First-principles data

When a surface Ti atom (bonded to 5 O, and to Cl of the adsorbate; 1.6 Å below the adsorbate-free surface's top heavy atom; one of 2 alike) beside intact adsorbed SiCl4 on hydroxylated anatase TiO<sub>2</sub>(001) surface (4.7 terminal OH/nm²) (surface concentration Γ = 0.78 nm⁻²) is calculated with r2SCAN on r2SCAN+rVV10 geometries (remark: the real surface's full reconstruction is left out), the Bader charge of Ti (ground state) is 2.29 e, the Bader charge of Ti (with the core hole, counting its charge) is 2.07 e and the range of the initial-state Ti 2p3/2 shifts over the like atoms (highest less lowest) is 0.31 eV.
We ran r2SCAN meta-GGA on Ti diffusion via vacancies in rhodium aluminide in Pm-3m, no. 221 (on the Al sublattice, in a pair with one Al vacancy) and found that its Bader charge of Ti (in the lowest state) is 1.54 e, its magnetic moment of Ti (in the lowest state) is 0 μB, its relaxation volume (in the lowest state) is -3.1 Å³, its shortest Ti-Rh distance (in the lowest state) is 2.56 Å and its shortest Ti-Al distance (in the lowest state) is 2.97 Å.
We ran r2SCAN meta-GGA on the Rh<sub>Ti</sub> defect in tetragonal strontium titanate in I4/mcm, no. 140 (charge -1, atom: Ti with 6 O at 1.89 to 1.98 Å, 3.9 Å from the defect) and found that its Bader charge of Ti (ground state) is 2.27 e and its change in the Bader charge of Ti (from the perfect crystal) is -0.02 e.
When a Ti atom (bonded to 4 Br, and to 4 Ir of the surface) of intact adsorbed TiBr4 on bare Ir(111) (coverage 0.98 per nm²) is calculated with r2SCAN on r2SCAN+rVV10 geometries, the Bader charge of Ti (ground state) is 1.70 e, the Bader charge of Ti (with the core hole, counting its charge) is 1.34 e and the adsorbate's gain of Bader electrons with the core hole (which overstates the charge transfer) is 1.16.
We ran r2SCAN on r2SCAN+rVV10 geometries on a surface Ti atom (bonded to 5 N, and to N of the adsorbate; 0.1 Å below the adsorbate-free surface's top heavy atom) beside the adsorbed product of the step SiH2(NHtBu)2 → SiH2(NHtBu)* + NHtBu* on clean TiN(100) slab (surface concentration Γ = 0.86 nm⁻²) (remark: the program warned about the relaxation's electronic state; the product may have lower forms) and found that its Bader charge of Ti (ground state) is 1.82 e and its Bader charge of Ti (with the core hole, counting its charge) is 1.44 e.